Calculated properties

r2SCAN gives a Zn-on-Na substitution (Zn_Na) in sodium yttrium diphosphate (space group P21, No. 4) (1 in every 4 substituted) a net spin magnetic moment per cell of 1 μB and a largest local magnetic moment (spin contribution) of 0.419 μB.

r2SCAN gives a Br-on-O substitution (Br_O) in magnesium dioxide (space group Pa-3, No. 205) (1 in every 32 substituted) a net spin magnetic moment per cell of 1 μB and a largest local magnetic moment (spin contribution) of 0.576 μB.

PBEsol gives a neutral Cu interstitial in NaAg2SbBr6 (space group R3) (30-atom cell) a net spin magnetic moment per cell of 1 μB and a largest local magnetic moment (spin contribution) of 0.393 μB.

r2SCAN gives a neutral vacancy on the Sr sublattice (V_Sr) in strontium hexafluorogermanate (space group R-3, No. 148) (periodic cell with 32 atoms) a net spin magnetic moment per cell of 2 μB and a largest local magnetic moment (spin contribution) of 0.218 μB.

PBEsol gives a N-on-O substitution (N_O) (2-fold site) in lithium sulphate (space group Cmcm, No. 63) (1 in every 24 substituted) a net spin magnetic moment per cell of 1 μB and a largest local magnetic moment (spin contribution) of 0.472 μB.

PBEsol predicts that neutral antisite Sn on the Te sublattice (Sn_Te) (7-fold site) in Cs2BaSn2Te4 (space group C2/m, No. 12) (periodic cell with 27 atoms) has a net spin magnetic moment per cell of 2 μB and a largest local magnetic moment (spin contribution) of 0.579 μB.

optPBE-vdW gives a Ge-on-N substitution (Ge_N) in caesium nitrite (space group P3121, No. 152) (doped with 16.7% germanium) a net spin magnetic moment per cell of 1 μB and a largest local magnetic moment (spin contribution) of 0.224 μB.

r2SCAN+D3(BJ) gives a C-on-N substitution (C_N) (site 3 of 4) in Y3Sc4N7 (space group Immm, No. 71) (1 in every 14 substituted) a net spin magnetic moment per cell of 1 μB and a largest local magnetic moment (spin contribution) of 0.512 μB.

r2SCAN gives a neutral B vacancy (next to 2 N) in B4N3P (space group Amm2) (64-atom cell) (remark: doubtful) a net spin magnetic moment per cell of 0.332 μB and a largest local magnetic moment (spin contribution) of 0.020 μB.

rVV10 predicts that Cu substituting for Pb in PbO (space group I4/m) (1 in 12) has a net spin magnetic moment per cell of 1 μB and a largest local magnetic moment (spin contribution) of 0.520 μB.

PBEsol predicts that a Mg-on-In substitution (Mg_In) in InGaAl2N4 (space group P-42c, No. 112) (1 in every 4 substituted) (remark: doubtful: the moment doesn't fit the electron count, so bands are partly filled on this k-mesh) has a net spin magnetic moment per cell of 0.731 μB and a largest local magnetic moment (spin contribution) of 0.119 μB.

HISS predicts that Ag substituting for Cu in CuAl2O4 (space group Fd-3m) (1 in 4) has a net spin magnetic moment per cell of 4 μB and a largest local magnetic moment (spin contribution) of 0.843 μB.

BLYP predicts that a Pb-on-vanadium substitution (Pb_V) (site 1 of 2) in V2CrGaO6 (space group R3, No. 146) (1 in every 8 substituted) has a net spin magnetic moment per cell of 1 μB and a largest local magnetic moment (spin contribution) of 2.460 μB.

PBEsol gives a Cl-on-S substitution (Cl_S) (next to 1 Cr and 2 In) in a sheet of InCrS3 (1 in every 12 substituted) a net spin magnetic moment per cell of 13 μB and a largest local magnetic moment (spin contribution) of 3.195 μB.

rev-vdW-DF2 predicts that a neutral vacancy on the Cd sublattice (V_Cd) (site 1 of 2) in CdAt2 (space group R-3m, No. 166) (periodic cell with 24 atoms) (remark: doubtful) has a net spin magnetic moment per cell of 0.130 μB and a largest local magnetic moment (spin contribution) of 0.014 μB.

MGGAC predicts that a Ru-on-Ta substitution (Ru_Ta) in tantalum(V) oxide (space group Cmmm, No. 65) (1 in every 8 substituted) has a net spin magnetic moment per cell of 3.022 μB.

MS0 predicts that a neutral Mg vacancy in KNaMg2Bi2 (space group P4mm) (24-atom cell) (remark: doubtful) has a net spin magnetic moment per cell of 0.234 μB and a largest local magnetic moment (spin contribution) of 0.033 μB.

r2SCAN predicts that Ga substituting for Si (site 1 of 2) in δ′-SrSiO3 (space group P21/c) (1 in 8) has a net spin magnetic moment per cell of 1 μB and a largest local magnetic moment (spin contribution) of 0.545 μB.

PBEsol gives a neutral Hf vacancy (15-fold site) in Hf5MnSb2 (space group C2/c) (32-atom cell) (remark: doubtful) a net spin magnetic moment per cell of 2.136 μB.

mBJ predicts that an In-on-Mn substitution (In_Mn) (6-fold site) in Mn2HfSnO6 (space group R3, No. 146) (1 in every 8 substituted) has a net spin magnetic moment per cell of 5.926 μB and a largest local magnetic moment (spin contribution) of 4.505 μB.

BEEF-vdW gives a P-on-S substitution (P_S) (site 2 of 2) in Zr3S2Se4 (space group P3m1, No. 156) (doped with 12.5% phosphorus) (remark: doubtful: the moment doesn't fit the electron count, so bands are partly filled on this k-mesh) a net spin magnetic moment per cell of 0.522 μB and a largest local magnetic moment (spin contribution) of 0.060 μB.

PBEsol+D3 gives a Sb-on-S substitution (Sb_S) in ε-indium sulphide (1 in every 24 substituted) a net spin magnetic moment per cell of 1.003 μB and a largest local magnetic moment (spin contribution) of 0.198 μB.

WC predicts that a Sr-on-K substitution (Sr_K) (6-fold site) in K3NO3 (space group I4cm, No. 108) (doped with 16.7% strontium) has a net spin magnetic moment per cell of 1 μB and a largest local magnetic moment (spin contribution) of 0.156 μB.

LDA gives a neutral vacancy on the Ge sublattice (V_Ge) in willemite-type zinc orthogermanate (periodic cell with 42 atoms) a net spin magnetic moment per cell of 2 μB and a largest local magnetic moment (spin contribution) of 0.801 μB.